First-principles data

We ran DFT (PBEsol) on cubic gallium nitride ((110) biaxial strain, ε = -1%) and found that its elastic strain energy is 2.976 meV per atom and its average of the two in-plane principal stresses (tension taken as positive) is -4.107 GPa.